{"compound": "InGaZnO4 with an amorphous structure", "system": "O atom (bonded to 1 In, 1 Ga and 1 Zn; 2.84 Å from the defect) at an O vacancy holding one H (charge -1; as H on metal; the missing O was bonded to 2 In, 1 Ga and 1 Zn; nearest metals In at 1.6 Å, In at 2.0 Å, Zn at 2.2 Å, Ga at 3.3 Å and Ga at 3.4 Å)", "method": "r²SCAN", "remark": "such values missed their lab check; a learned potential made the glass; metals trap two of the electrons, and in HSE06 such forms are almost never as stable as charge +1", "quadrupole coupling C_Q of ¹⁷O [MHz]": 4.06, "field-gradient asymmetry η": 0.28}